First-principles data

According to ωB97M-V//ωB97X-D3(BJ), gaseous MoCpH2⁻ (quintet, anion of: (cyclopentadienyl)dihydridomolybdenum) has an E(triplet) − E(quintet) of 0.15 eV.
According to B2GP-PLYP-D3(BJ)//ωB97X-D3(BJ), gaseous NiO2 (name: nickel dioxide) (remark: the triplet is spin-contaminated, so the true gap may differ much; a ground state's spin is unsure) has an E(triplet) − E(quintet) of 0.12 eV.
According to r2SCAN-D4//ωB97X-D3(BJ), gaseous RuCp⁻ (quintet, anion of: (cyclopentadienyl)ruthenium) (remark: a ground state's spin is unsure) has an E(triplet) − E(quintet) of 0.07 eV.
According to r2SCAN-D4//ωB97X-D3(BJ), gaseous NbBr2⁻ (quintet, anion of: niobium dibromide) (remark: a ground state's spin is unsure) has an E(triplet) − E(quintet) of 0.61 eV.
At the B2GP-PLYP-D3(BJ)//ωB97X-D3(BJ) level, gaseous Cr(acac)3⁻ (quintet, anion of: tris(acetylacetonato)chromium) (remark: the triplet is spin-contaminated, so the true gap may differ much; a ground state's spin is unsure) shows an E(triplet) − E(quintet) of 0.17 eV.
According to ωB97M-V//ωB97X-D3(BJ), gaseous FeCp(CO)⁺ (quintet, cation of: carbonyl(cyclopentadienyl)iron) (remark: a ground state's spin is unsure) has an E(triplet) − E(quintet) of 0.21 eV.
According to ωB97M-V//ωB97X-D3(BJ), gaseous RuOBr⁻ (quintet, anion of: bromooxoruthenium) has an E(triplet) − E(quintet) of 0.26 eV.
According to r2SCAN-D4//ωB97X-D3(BJ), gaseous CoOI2⁻ (quintet, anion of: diiodooxocobalt) (remark: the triplet is spin-contaminated, so the true gap may differ much) has an E(triplet) − E(quintet) of 0.87 eV.